Computed values

CuZrF6 (copper(II) hexafluorozirconate) (space group No. 2) by r2SCAN meta-GGA → net spin moment 0.0 μ_B/atom
Ti12Sb3Te (space group No. 47) by r2SCAN meta-GGA → net spin moment 0.6 μ_B/atom
radium vanadium oxide RaV2O5 (space group No. 59) by r²SCAN+U → net spin moment 0.0 μ_B/atom
Ni2PdPt intermetallic (space group No. 123) by r2SCAN meta-GGA → net spin moment 0.6 μ_B/atom
Ca13Zn2 (space group P-1) by r2SCAN meta-GGA → net spin moment 0.0 μ_B/atom
Ni3Nb2Si Laves phase by r2SCAN meta-GGA → net spin moment 0.5 μ_B/atom
lithium scandium chloride LiSc2Cl6 (space group No. 146) by r2SCAN meta-GGA → net spin moment 0.1 μ_B/atom
strontium ruthenium fluoride SrRuF6 (space group No. 166) by r2SCAN meta-GGA → net spin moment 0.0 μ_B/atom
Fe4Zn5 (space group I4/mmm) by r2SCAN meta-GGA → net spin moment 1.2 μ_B/atom
potassium neptunium fluoride K2NpF8 (space group No. 139) by r2SCAN meta-GGA → net spin moment 0.1 μ_B/atom
cesium thallium cobalt chloride CsTlCoCl6 (space group No. 5) by r²SCAN+U+rVV10 → net spin moment 0.0 μ_B/atom
C18H22CuN4O8 (space group No. 2) by r²SCAN+rVV10 → net spin moment 0.0 μ_B/atom
barium yttrium palladium oxide Ba3YPd2O9 (space group No. 164) by r2SCAN meta-GGA → net spin moment 0.1 μ_B/atom
Fe3O2F2 (space group No. 51) by r²SCAN+U → net spin moment 0.0 μ_B/atom
CrCo5Al4 intermetallic (space group No. 123) by r2SCAN meta-GGA → net spin moment 0.4 μ_B/atom
BaHgPaBr6 (space group P-31c) by r²SCAN+rVV10 → net spin moment 0.1 μ_B/atom
Sc3Ti4 intermetallic (space group No. 176) by r2SCAN meta-GGA → net spin moment 0.0 μ_B/atom
Ba7Sr6 (space group Cm) by r2SCAN meta-GGA → net spin moment 0.0 μ_B/atom
K3Ba2WO6 (space group P-1) by r²SCAN+U → net spin moment 0.1 μ_B/atom
calcium manganese gallium germanide CaMn6GaGe5 (space group No. 187) by r2SCAN meta-GGA → net spin moment 0.0 μ_B/atom
CaLa3Sn2 intermetallic (space group No. 72) by r2SCAN meta-GGA → net spin moment 0.5 μ_B/atom
Zr4MnIr3 intermetallic (space group No. 139) by r2SCAN meta-GGA → net spin moment 0.4 μ_B/atom
IrRuMgBa3O9 (space group No. 164) by r2SCAN meta-GGA → net spin moment 0.0 μ_B/atom
yttrium manganese sulfide Y2MnS4 (space group No. 227) by r2SCAN meta-GGA → net spin moment 0.0 μ_B/atom
CuNiS2O8 (space group No. 14) by r²SCAN+U → net spin moment 0.0 μ_B/atom
vanadium tungsten selenide V2WSe6 (space group No. 12) by r²SCAN+rVV10 → net spin moment 0.0 μ_B/atom
NbFeAl2 (space group P4/mmm) by r2SCAN meta-GGA → net spin moment 0.0 μ_B/atom
barium cerium manganese sulfide BaCe2MnS5 (space group No. 140) by r2SCAN meta-GGA → net spin moment 0.2 μ_B/atom
thallium ruthenium oxide Tl3RuO7 (space group No. 55) by r2SCAN meta-GGA → net spin moment 0.0 μ_B/atom
Ba3Zn2Al4 intermetallic (space group No. 187) by r2SCAN meta-GGA → net spin moment 0.0 μ_B/atom
Ca2CoNi2 intermetallic (space group No. 71) by r2SCAN meta-GGA → net spin moment 0.0 μ_B/atom
cesium lithium plutonium bromide Cs2LiPuBr6 (space group No. 164) by r²SCAN+rVV10 → net spin moment 0.0 μ_B/atom